Ga-Zn-O in the amorphous phase (Ga:Zn at. ratio 5:1), O atom (bonded to 3 Ga; 3.83 Å from the defect) at interstitial H (charge -1; as H on metal; nearest metals Ga at 1.5 Å, Zn at 2.2 Å, Ga at 2.7 Å, Ga at 3.0 Å and Ga at 3.3 Å); DFT (r2SCAN) (remark: not checked against measurements; a learned potential made the glass; usually not the lowest form at this charge; includes a lasting rearrangement of the glass; without the cell's charged background, about 0.2 eV higher per unit of positive charge; with the core hole its sign may differ); O 1s XPS binding energy shift (initial-state approximation) referenced to the mean of all O sites in the defect-free film 0.04 eV; initial-state O 1s core-level shift (CLS) from the same atom's binding energy in the pristine structure 0.07 eV
interstitial H near the interface of amorphous HfO2 on amorphous SiO2, 1.8 Å into the amorphous HfO2 from interface 1, bonded to 1 O at charge +1, bonded to 2 Hf at charge -1; HISS (remark: one site in one model; the H stays a proton, with its electrons on the stack's own atoms; not converged with the cell's size; its depth differs with its charge; the same calculation in HSE06 missed its lab check); U_eff (q = 0) -2.01 eV
In-Ga-O in the amorphous phase (In:Ga at. ratio 2:1), O atom (bonded to 3 In at 2.08 to 2.18 Å), defect-free, quenched sample 7; HSE06 on r2SCAN geometries (remark: such values missed their lab check; a learned potential made the glass); nuclear quadrupole coupling constant C_Q of ¹⁷O 2.56 MHz
SiH3CH3* dissociation into CH3* + SiH3* on the silicon-terminated (210) surface of HfSi (b < c < a setting); harmonic transition-state theory on r2SCAN+rVV10//rev-vdW-DF2 (remark: the same calculation in rev-vdW-DF2 missed its lab check on barriers); log10 k_f(200 °C) in s⁻¹ 0.5; log10 k_f(300 °C) in s⁻¹ 2.6; log10 k_f(400 °C) in s⁻¹ 4.1; lg(k_rev/s⁻¹) at 300 °C, site-normalised, unit coverages 7.3; log10 of the probability of reaction per surface impingement from the gas at 300 °C -2.5
amorphous InGa3Zn2O8 capped with amorphous Al2O3, Ga vacancy with added H (charge 0; 1.5 Å into the amorphous InGa3Zn2O8 from the interface; nearest its centre are O at 1.0 Å, Zn at 1.2 Å and H at 1.7 Å) in a stack; PBEsol on HSE06 geometries (remark: atoms' shifts narrowly missed their lab check; one small model of the interface; includes a wider rearrangement of the stack; atoms move off their sites); defect-induced initial-state ΔE_B(O 1s) for one atom at a distance of 1.0 Å from the defect center 0.41 eV; defect-induced initial-state ΔE_B(Zn 2p) for one atom at a distance of 1.2 Å from the defect center -0.46 eV; defect-induced initial-state ΔE_B(O 1s) for one atom at a distance of 2.3 Å from the defect center -0.45 eV; defect-induced initial-state ΔE_B(Ga 2p) for one atom at a distance of 2.6 Å from the defect center 0.15 eV; defect-induced initial-state ΔE_B(O 1s) for one atom at a distance of 2.6 Å from the defect center 2.26 eV; defect-induced initial-state ΔE_B(O 1s) for one atom at a distance of 2.9 Å from the defect center -0.12 eV
otherwise clean GaSb(110), reaction H2(g) + CH3* → H* + CH4(g) (exchange with a surface group; the molecule's H atom bonds to the surface group's C atom, and the rest of the molecule stays on the surface) at a surface Ga atom, a neighbouring Sb bears H, 1.58 nm² cell; RPBE//r2SCAN+rVV10 (remark: not checked against measurements); barrier height referenced to the adsorbed state 1.56 eV; relative energy of the transition state (zero = separated reactants) 1.62 eV; reverse reaction barrier relative to the adsorbed product state 1.79 eV; overall energy barrier including desorption (largest rise from any state to a later one) 1.62 eV
gaseous PMe2(tBu), name: (tert-butyl)dimethylphosphine; ωB97X-D3(BJ); P partial atomic charge (Hirshfeld) 0.10 e; stockholder (Hirshfeld) charge on each methyl ligand -0.03 e; Hirshfeld partial charge of the t-Bu group -0.03 e
substitutional H on an O site in amorphous indium tin oxide (In/Sn = 5/1), charge +1, with H bonded to In at 2.01 Å, In at 2.04 Å, and 2.79 Å from the nearest O; DFT (r2SCAN) (remark: a learned potential made the glass; this method's wavenumbers just missed their lab check); wavenumber of the stiffest harmonic H mode 1164 cm⁻¹; net Bader charge of H -0.50 e
H2 on the fluorinated (111) surface of bixbyite In2O3 carrying 3.4 bridging F atoms per nm², coverage 0.56 per nm², intact; RPBE-D3//r2SCAN+rVV10 (remark: not checked against measurements); ΔE_ads (negative means binding) -0.08 eV
NbN (space group P-6m2), Mn on Nb's site, rich limits set by the pure elements or spontaneous vacancies, ignoring other compounds; DFT (r2SCAN) (remark: not checked against measurements); dissolution energy of Mn from bulk Mn (Nb-rich) 2.09 eV; dissolution energy of Mn from bulk Mn (N-rich) -0.57 eV
the reaction SiCl3I* → SiCl3* + I* on Co/Si-terminated CoSi2(110); rev-vdW-DF2; Si-I bond length in the transition state (breaking bond) 2.61 Å; modulus of the imaginary harmonic frequency of the transition structure on a rigid slab 75 cm⁻¹; total net Bader charge of the adsorbed species in the TS geometry -0.14 e; ZPVE correction to the forward barrier height -0.02 eV
vapor-phase ligand metathesis of SiBr4 with BCl3 giving SiBr3Cl and BBrCl2; transition-state theory with Eckart tunneling on ωB97M-V//ωB97X-D3(BJ) (remark: not checked against measurements); high-pressure-limit log₁₀(reaction efficiency per collision) at 100 °C -25.1; high-pressure-limit log₁₀(reaction efficiency per collision) at 200 °C -20.9; high-pressure-limit log₁₀(reaction efficiency per collision) at 300 °C -18.1; high-pressure-limit log₁₀(reaction efficiency per collision) at 400 °C -16.2
monoclinic ZrO2 (space group P21/c), Al on Zr's site next to interstitial H, charge +1, spin 1/2, about C1 symmetry, nucleus: O with 1 Al at 1.96 Å and 3 Zr at 2.14 to 2.34 Å, 2.7 Å from the atom with the most spin; hybrid DFT (HSE06) (remark: a lower, rearranged state exists); Fermi contact hyperfine coupling a_iso of ¹⁷O -3.80 MHz; anisotropic part b of the ¹⁷O hyperfine interaction (A∥ = a_iso + 2b) -4.68 MHz; C_Q(¹⁷O) 1.11 MHz; asymmetry parameter η 0.84; spin density integrated over the atom's Voronoi cell 0.024 electrons; PAW-sphere s spin population of the atom 0.001 electrons
reaction Al(N(CH3)2)(CH3O)* → Al(N(CH3)2)* + CH3O* on Al-terminated D023-ZrAl3(110); harmonic transition-state theory on optB88-vdW//rev-vdW-DF2 (remark: the same calculation in rev-vdW-DF2 missed its lab check on barriers); log10 k_f(200 °C) in s⁻¹ 4.9; log10 k_f(300 °C) in s⁻¹ 6.4; log10 k_f(400 °C) in s⁻¹ 7.4; lg(k_rev/s⁻¹) at 300 °C, site-normalised, unit coverages 8.0
CH2CCH2 adsorbate on delta-Ni2Si(100) indexed with b < a < c, Ni termination, precovered with SiCl at 8.6 nm⁻², 1.05 nm² cell; rev-vdW-DF2 (remark: the layer has a lower arrangement that the search missed); length of the C–H bond in the adsorbed state 1.09 Å; r(C–C) within the adsorbate 1.31 Å
fluorinated rutile SnO2(110) surface with F coverage of 9.3 nm⁻², reaction Sn(NH3)* + NH3(g) → Sn(NH3)2* at a top Sn atom (originally bonded to 5 O and 1 F), 1.29 nm² cell; HSE06-D3(BJ)//r2SCAN+rVV10 (remark: not checked against measurements; a state may be metastable; sensitive to the slab's thickness); reaction energy of the ligand's uptake 0.57 eV